According to RPBE//rev-vdW-DF2, adsorbed cyclo-CH(O)CH₂CH₂CHCHCH₂CH₂CH on the (211) surface of iridium (remark: the same calculation in rev-vdW-DF2 missed its lab check) has a formation energy relative to H₂O(g), CH₄(g) and H₂(g) of 8.91 eV.
At the r²SCAN+rVV10//rev-vdW-DF2 level, the reaction Mo(CH3C(CH2)(CH3)N)((CH3)3CN)* → Mo((CH3)3CN)* + CH3C(CH2)(CH3)N* on Si-terminated tetragonal MoSi2(112) (remark: the same calculation in rev-vdW-DF2 missed its lab check; a much lower path may exist; no saddle, and the path may rise further) shows an energy barrier of the proposed pathway from the adsorbed reactant of 1.05 eV.
According to r²SCAN+rVV10, antipolar orthorhombic (Pbca) Hf₀.₅Zr₀.₅O₂ doped with 6.25 cat.% Ge (in-plane cell vectors of the polar phase's (111) plane scaled by +1% biaxial strain, own orientation of lowest energy, one special quasi-random Hf₁₅Zr₁₅Ge₂O₆₄ cell) has a cell volume normalized per cation site of 33.56 Å^3 and a σ_in-plane, mean (+ tensile, − compressive) of 5.8 GPa.
At the DFT-PBEsol level, the Σ27 (552)[1-10] symmetric tilt grain boundary in bcc Ta (remark: the same calculation in r2SCAN missed its lab check; may depend on the cell's size) shows a GB energy of 1.388 J/m2.
At the DFT-r2SCAN level, a hydrogen–fluorine defect pair (Hᵢ–Fᵢ) in α-quartz SiO₂ (μ_tot(q = -1) = 1 μB, μ_tot(q = -2) = 0 μB) (remark: one charge is never the lowest (negative U); the pair isn't bound at some charges) shows a ΔQ (-1/-2) of 3.55 amu^½ Å and a largest single-atom relaxation between charge states -1 and -2 of 0.34 Å.
According to DFT-HSE06, a Si dangling bond (backed by three Si, a centre of the Pb family) near the interface of SiO₂-covered Si(110) capped with HfO₂ (interface 1 (SiO₂ on the upper Si(110) face), 0.8 Å into the Si) (remark: one site in one model; shallow levels aren't counted) has a most stable defect charge state with the Fermi energy at the top of the silicon valence band of 1 e and a stable charge state with the Fermi level at the conduction band minimum of Si of -1 e.
At the rev-vdW-DF2 level, Rh on Cu(111) in pseudomorphic registry (remark: the same calculation in r2SCAN+rVV10 missed its lab check on wetting) shows a ΔE_f (ML 1) per atom vs. unstrained bulk metal, negative for wetting of 0.40 eV, a differential formation energy per atom of monolayer 2 (reference: unstrained bulk metal) of 0.25 eV, a differential formation energy per atom of monolayer 3 (reference: unstrained bulk metal) of 0.22 eV, a change in surface energy on adding the first monolayer, relative to the bulk metal of 1.13 J/m2, a first-layer binding energy per atom with respect to isolated gas-phase atoms (positive if bound) of 5.71 eV and an energy per film atom to move the first monolayer from on top of the substrate to just below its top layer of -0.09 eV.
According to DFT-PBEsol, the band of the antisymmetric Zn-O stretch of O bonded to four Zn (mixed with the skeletal bend at Zn bonded to two F and two O; skeletal bend at Zn bonded to F and three O; 8 modes per cell) on fluorinated wurtzite ZnO(10-10), with 11.9 F per nm² (1.3 nm² cell) has a ⟨d⟩ of the stretching bonds of 1.954 Å.
At the r²SCAN-D4//ωB97X-D3(BJ) level, gaseous SnHEt3 (name: triethylhydridotin) (remark: not checked against measurements) shows a vertical ionization potential of 8.58 eV and an adiabatic ionization energy (AIE) of 7.92 eV.
At the transition-state theory on optB88-vdW//r²SCAN+rVV10 level, the reaction Ru(EtCp)2 → C14H17Ru* + H* (by C-H scission; Ru(EtCp)2 = bis(ethylcyclopentadienyl)ruthenium) at a full inhibitor layer of 1-hexyne (bound by BuCCH → C6H9* + ½ H2; 6.3 per nm²), less one molecule per cell, on bare Ru(0001) (1.57 nm² cell, gas at 10 Pa) (remark: not checked against measurements; assumes that the H is carried off; with estimated vibrations) shows a log10 of the net rate per site in s⁻¹ at 150 °C, ignoring competing reactions of -23.0, a log10 of the net rate per site in s⁻¹ at 250 °C, ignoring competing reactions of -18.9 and a log10 of the net rate per site in s⁻¹ at 350 °C, ignoring competing reactions of -16.1.
According to RPBE//r²SCAN+rVV10, the etch step *Hf + *NH2 + HBr(g) → *Hf-Br + NH3(g) (HBr turning NH2 into NH3) on monoclinic HfO₂(001) after amination, with 3.8 bridging NH₂ and 3.8 bridging OH per nm² (periodic surface cell, 1.06 nm² in area) (remark: not checked against measurements; the surface is metastable, as it has a lower form) has an overall reaction energy, separated reactants to separated products of -0.62 eV, a minimum ΔE_rxn over the sites sampled (separated reactants → separated products) of -0.50 eV and a reaction energy from the separated reactants to the adsorbed products, before desorption of -0.88 eV.
At the HSE06 on r²SCAN geometries level, InP (F-43m) with Si on 6.25% of the In sites (1.2×10²¹ cm⁻³) (periodic array of neutral dopants, at the undoped r2SCAN+rVV10 lattice, no spin-orbit coupling) (remark: not checked against measurements) shows an ε_F − ε_c for rigid undoped-host bands at matched electron concentration of 1.088 eV and an electronic density of states at E_F from the undoped band structure, rigidly filled with the same number of conduction electrons of 7.3e+21 per eV per cm³.